Simulation summary

[r2SCAN meta-GGA] orthorhombic CaPtGe2 (No. 63): main component Vzz of the EFG tensor at Pt = -16.1 ×10²¹ V/m², asymmetry parameter of the electric field gradient at Pt = 0.62
[r2SCAN with spin–orbit coupling] tetragonal Fe2MnAl (No. 123): orbital moment μL of Fe for spins parallel to the c axis = 0.048 μB, orbital moment μL of Mn for spins parallel to the c axis = 0.004 μB, m_orb(Fe) for M ∥ a = 0.055 μB, m_orb(Mn) for M ∥ a = 0.010 μB
[r2SCAN with HSE06 band edges] GaVO4 (Cmcm), V on Ga's site, in the growth that favours it most: formation energy at the VBM for charge state 0 = 0.28 eV
[r2SCAN meta-GGA] PtAuTeO6 (C2/c): main component Vzz of the EFG tensor at Au = -12.6 ×10²¹ V/m², asymmetry parameter of the electric field gradient at Au = 0.47, magnitude of e²qQ/h at the Au site = 167 MHz, highest zero-field quadrupole resonance frequency of the Au nuclei = 86.6 MHz
[r2SCAN with spin–orbit coupling] CrTiTaO6 (P-31c): magneto-crystalline anisotropy energy density K_MCA = -0.048 MJ/m³, magnetic anisotropy energy (MAE) = -0.028 meV per magnetic atom
[r2SCAN meta-GGA] orthorhombic Ba2IrO3 (No. 71), 193Ir Mössbauer spectroscopy: Ir Mössbauer ΔEQ = -2.07 mm/s, main component Vzz of the EFG tensor at Ir = -13.3 ×10²¹ V/m², asymmetry parameter of the electric field gradient at Ir = 0.24
[r2SCAN+rVV10 shifted to the HSE06 gap] monoclinic Cs8Au3Br4 (No. 12): zero-frequency electronic birefringence Δn(0) = 0.363, photon energy at which the direct absorption coefficient reaches 1 μm⁻¹ = 0.53 eV
[r2SCAN meta-GGA] orthorhombic Ba3PtAu2 (No. 65): main component Vzz of the EFG tensor at Pt = -0.80 ×10²¹ V/m², asymmetry parameter of the electric field gradient at Pt = 0.92